Calculated properties

crystal; symmetry; case; experiment; theory; result
scandium aluminate perovskite; -; (001) biaxial strain, ε = -2.4%; -; PET-MAD-S 1.6 (machine-learned potential); "strain energy Es 15.22 meV per atom; average in-plane stress (σxx + σyy)/2 (tensile > 0) -11.35 GPa"
wurtzite MgO; P63mc; +2.25% shear strain between [1-100] and [11-20]; unstrained MgO (magnesia, Fm-3m): band gap 7.8 eV; HSE06@PBE; calculated energy gap 5.07 eV
BaAg₂O₂; P3̄m1; -; -; SevenNet-l3i5 (machine-learned potential); elastic tensor component C44 21.19 GPa
Mn₇FeNi₈; Fmmm; -; -; GGA-PBE; "mean density of states in a window of roughly ±0.4 eV centred on EF 0.816 states/eV per atom; near-EF spin polarization -49.61 %; G_VRH 46.01 GPa; Hill-averaged Young's modulus 125.3 GPa; maximum site-projected spin moment 3.462 μB; Poisson's ratio (Voigt–Reuss–Hill average) 0.361"